the interface of InGaAs (25% In) with In<sub>0.5</sub>Al<sub>0.375</sub>Ga<sub>0.125</sub>As, (001) orientation, at the in-plane lattice constant of InP was studied in HSE06 + SOC, where its electron barrier from In<sub>0.25</sub>Ga<sub>0.75</sub>As into In<sub>0.5</sub>Al<sub>0.375</sub>Ga<sub>0.125</sub>As equals 0.298 eV, its hole barrier from In<sub>0.25</sub>Ga<sub>0.75</sub>As into In<sub>0.5</sub>Al<sub>0.375</sub>Ga<sub>0.125</sub>As equals 0.288 eV, its computed band gap of In<sub>0.25</sub>Ga<sub>0.75</sub>As equals 0.609 eV and its computed band gap of In<sub>0.5</sub>Al<sub>0.375</sub>Ga<sub>0.125</sub>As equals 1.19 eV.
the interface of GaAs with InGaAs (31.25% In), (110) orientation, at the in-plane lattice constant of In<sub>0.3125</sub>Ga<sub>0.6875</sub>As was studied in HSE06 + SOC, where its electron barrier from GaAs into In<sub>0.3125</sub>Ga<sub>0.6875</sub>As equals -0.0974 eV, its hole barrier from GaAs into In<sub>0.3125</sub>Ga<sub>0.6875</sub>As equals 0.0437 eV, its computed band gap of GaAs equals 0.852 eV and its computed band gap of In<sub>0.3125</sub>Ga<sub>0.6875</sub>As equals 0.798 eV.
the interface of Al<sub>0.4375</sub>Ga<sub>0.5625</sub>As<sub>0.75</sub>Sb<sub>0.25</sub> with InAlAs (18.75% In), (001) orientation, at the in-plane lattice constant of InP was studied in HSE06 + SOC, where its electron barrier from Al<sub>0.4375</sub>Ga<sub>0.5625</sub>As<sub>0.75</sub>Sb<sub>0.25</sub> into In<sub>0.1875</sub>Al<sub>0.8125</sub>As equals 0.0209 eV, its hole barrier from Al<sub>0.4375</sub>Ga<sub>0.5625</sub>As<sub>0.75</sub>Sb<sub>0.25</sub> into In<sub>0.1875</sub>Al<sub>0.8125</sub>As equals 0.472 eV, its computed band gap of Al<sub>0.4375</sub>Ga<sub>0.5625</sub>As<sub>0.75</sub>Sb<sub>0.25</sub> equals 1.26 eV and its computed band gap of In<sub>0.1875</sub>Al<sub>0.8125</sub>As equals 1.75 eV.
the interface of InPSb (43.75% Sb) with InAlSb (25% In), (001) orientation, at the in-plane lattice constant of In<sub>0.125</sub>Al<sub>0.875</sub>Sb was studied in HSE06 + SOC, where its electron barrier from InP<sub>0.5625</sub>Sb<sub>0.4375</sub> into In<sub>0.25</sub>Al<sub>0.75</sub>Sb equals 1.05 eV, its hole barrier from InP<sub>0.5625</sub>Sb<sub>0.4375</sub> into In<sub>0.25</sub>Al<sub>0.75</sub>Sb equals -0.0970 eV, its computed band gap of InP<sub>0.5625</sub>Sb<sub>0.4375</sub> equals 0.455 eV and its computed band gap of In<sub>0.25</sub>Al<sub>0.75</sub>Sb equals 1.41 eV.
the interface of MgSSe (12.5% Se) with ZnMgSe (56.25% Zn), (001) orientation, at the in-plane lattice constant of Zn<sub>0.5625</sub>Mg<sub>0.4375</sub>Se was studied in HSE06 + SOC, where its electron barrier from MgS<sub>0.875</sub>Se<sub>0.125</sub> into Zn<sub>0.5625</sub>Mg<sub>0.4375</sub>Se equals -0.442 eV, its hole barrier from MgS<sub>0.875</sub>Se<sub>0.125</sub> into Zn<sub>0.5625</sub>Mg<sub>0.4375</sub>Se equals -0.942 eV, its computed band gap of MgS<sub>0.875</sub>Se<sub>0.125</sub> equals 4.15 eV and its computed band gap of Zn<sub>0.5625</sub>Mg<sub>0.4375</sub>Se equals 2.77 eV.
Within HSE06 + SOC, the interface of ZnCdSe (6.25% Zn) with Hg<sub>0.6875</sub>Cd<sub>0.25</sub>Mg<sub>0.0625</sub>Se, (001) orientation, at the in-plane lattice constant of Zn<sub>0.125</sub>Cd<sub>0.875</sub>Se is found to have an electron barrier from Zn<sub>0.0625</sub>Cd<sub>0.9375</sub>Se into Hg<sub>0.6875</sub>Cd<sub>0.25</sub>Mg<sub>0.0625</sub>Se of -0.756 eV, a hole barrier from Zn<sub>0.0625</sub>Cd<sub>0.9375</sub>Se into Hg<sub>0.6875</sub>Cd<sub>0.25</sub>Mg<sub>0.0625</sub>Se of -0.349 eV, a computed band gap of Zn<sub>0.0625</sub>Cd<sub>0.9375</sub>Se of 1.41 eV and a computed band gap of Hg<sub>0.6875</sub>Cd<sub>0.25</sub>Mg<sub>0.0625</sub>Se of 0.303 eV.
Within HSE06 + SOC, the interface of InGaAs (6.25% In) with GaAsSb (25% Sb), (001) orientation, at the in-plane lattice constant of GaAs is found to have an electron barrier from In<sub>0.0625</sub>Ga<sub>0.9375</sub>As into GaAs<sub>0.75</sub>Sb<sub>0.25</sub> of 0.101 eV, a hole barrier from In<sub>0.0625</sub>Ga<sub>0.9375</sub>As into GaAs<sub>0.75</sub>Sb<sub>0.25</sub> of -0.351 eV, a computed band gap of In<sub>0.0625</sub>Ga<sub>0.9375</sub>As of 1.19 eV and a computed band gap of GaAs<sub>0.75</sub>Sb<sub>0.25</sub> of 0.941 eV.
the interface of MgS with InP, (110) orientation, at the in-plane lattice constant of In<sub>0.75</sub>Ga<sub>0.25</sub>P was studied in HSE06 + SOC (remark: this method failed a lab check: barrier for electrons), where its electron barrier from MgS into InP equals -0.744 eV.
the interface of InAs with Hg<sub>0.125</sub>Zn<sub>0.375</sub>Cd<sub>0.5</sub>Se<sub>0.5625</sub>Te<sub>0.4375</sub>, (110) orientation, at the in-plane lattice constant of InAs was studied in HSE06 + SOC (remark: this method failed a lab check: barrier for electrons), where its electron barrier from InAs into Hg<sub>0.125</sub>Zn<sub>0.375</sub>Cd<sub>0.5</sub>Se<sub>0.5625</sub>Te<sub>0.4375</sub> equals 0.542 eV.
the interface of In<sub>0.4375</sub>Ga<sub>0.5625</sub>As<sub>0.75</sub>P<sub>0.25</sub> with In<sub>0.875</sub>Al<sub>0.0625</sub>Ga<sub>0.0625</sub>As, (001) orientation, at the in-plane lattice constant of In<sub>0.375</sub>Al<sub>0.625</sub>As was studied in HSE06 + SOC, where its electron barrier from In<sub>0.4375</sub>Ga<sub>0.5625</sub>As<sub>0.75</sub>P<sub>0.25</sub> into In<sub>0.875</sub>Al<sub>0.0625</sub>Ga<sub>0.0625</sub>As equals -0.257 eV, its hole barrier from In<sub>0.4375</sub>Ga<sub>0.5625</sub>As<sub>0.75</sub>P<sub>0.25</sub> into In<sub>0.875</sub>Al<sub>0.0625</sub>Ga<sub>0.0625</sub>As equals -0.188 eV, its computed band gap of In<sub>0.4375</sub>Ga<sub>0.5625</sub>As<sub>0.75</sub>P<sub>0.25</sub> equals 0.935 eV and its computed band gap of In<sub>0.875</sub>Al<sub>0.0625</sub>Ga<sub>0.0625</sub>As equals 0.490 eV.
the interface of InGaP (12.5% In) with AlGaP (12.5% Al), (001) orientation, at the in-plane lattice constant of GaP was studied in HSE06 + SOC, where its electron barrier from In<sub>0.125</sub>Ga<sub>0.875</sub>P into Al<sub>0.125</sub>Ga<sub>0.875</sub>P equals -0.0212 eV, its hole barrier from In<sub>0.125</sub>Ga<sub>0.875</sub>P into Al<sub>0.125</sub>Ga<sub>0.875</sub>P equals 0.145 eV, its computed band gap of In<sub>0.125</sub>Ga<sub>0.875</sub>P equals 2.11 eV and its computed band gap of Al<sub>0.125</sub>Ga<sub>0.875</sub>P equals 2.23 eV.
the interface of AlGaAs (43.75% Al) with Ge, (110) orientation, at the in-plane lattice constant of GaAs was studied in HSE06 + SOC (remark: this method failed a lab check: barrier for electrons), where its electron barrier from Al<sub>0.4375</sub>Ga<sub>0.5625</sub>As into Ge equals -0.335 eV.
the interface of AlGaSb (93.75% Al) with AlGaSb (12.5% Al), (110) orientation, at the in-plane lattice constant of InAs was studied in HSE06 + SOC, where its electron barrier from Al<sub>0.9375</sub>Ga<sub>0.0625</sub>Sb into Al<sub>0.125</sub>Ga<sub>0.875</sub>Sb equals -0.261 eV, its hole barrier from Al<sub>0.9375</sub>Ga<sub>0.0625</sub>Sb into Al<sub>0.125</sub>Ga<sub>0.875</sub>Sb equals -0.343 eV, its computed band gap of Al<sub>0.9375</sub>Ga<sub>0.0625</sub>Sb equals 1.34 eV and its computed band gap of Al<sub>0.125</sub>Ga<sub>0.875</sub>Sb equals 0.741 eV.
Within a dielectric-dependent hybrid + SOC, the interface of LaGaO<sub>3</sub> with La<sub>0.5</sub>Y<sub>0.5</sub>Al<sub>0.75</sub>Lu<sub>0.25</sub>O<sub>3</sub>, (001) orientation, at the in-plane lattice constant of La<sub>0.5</sub>Y<sub>0.5</sub>Al<sub>0.75</sub>Lu<sub>0.25</sub>O<sub>3</sub> (remark: this method failed a lab check: barrier for electrons) is found to have an electron barrier from LaGaO<sub>3</sub> into La<sub>0.5</sub>Y<sub>0.5</sub>Al<sub>0.75</sub>Lu<sub>0.25</sub>O<sub>3</sub> of 1.09 eV.
Within HSE06 + SOC, the interface of In<sub>0.1875</sub>Al<sub>0.0625</sub>Ga<sub>0.75</sub>As with In<sub>0.125</sub>Ga<sub>0.875</sub>As<sub>0.75</sub>Sb<sub>0.25</sub>, (001) orientation, at the in-plane lattice constant of GaAs is found to have an electron barrier from In<sub>0.1875</sub>Al<sub>0.0625</sub>Ga<sub>0.75</sub>As into In<sub>0.125</sub>Ga<sub>0.875</sub>As<sub>0.75</sub>Sb<sub>0.25</sub> of 0.0559 eV, a hole barrier from In<sub>0.1875</sub>Al<sub>0.0625</sub>Ga<sub>0.75</sub>As into In<sub>0.125</sub>Ga<sub>0.875</sub>As<sub>0.75</sub>Sb<sub>0.25</sub> of -0.424 eV, a computed band gap of In<sub>0.1875</sub>Al<sub>0.0625</sub>Ga<sub>0.75</sub>As of 1.12 eV and a computed band gap of In<sub>0.125</sub>Ga<sub>0.875</sub>As<sub>0.75</sub>Sb<sub>0.25</sub> of 0.754 eV.
Within HSE06 + SOC, Ge/Si0.34375Ge0.65625 on Si0.34375Ge0.65625(001) is found to have an electron barrier from Ge into Si<sub>0.34375</sub>Ge<sub>0.65625</sub> of -0.112 eV, a hole barrier from Ge into Si<sub>0.34375</sub>Ge<sub>0.65625</sub> of 0.351 eV, a computed band gap of Ge of 0.697 eV and a computed band gap of Si<sub>0.34375</sub>Ge<sub>0.65625</sub> of 0.937 eV.